Simulation summary

gaseous MnH(CO)3⁺, sextet, cation of: tricarbonylhydridomanganese by ωB97X-D3(BJ) (remark: a ground state's spin is unsure) -> Hirshfeld charge on Mn 0.41 e, Hirshfeld charge on H -0.14 e, Hirshfeld charge on each CO ligand 0.24 e, Hirshfeld spin density on Mn 4.68, Hirshfeld spin density on H 0.06, spin population of each coordinated CO from Hirshfeld analysis 0.09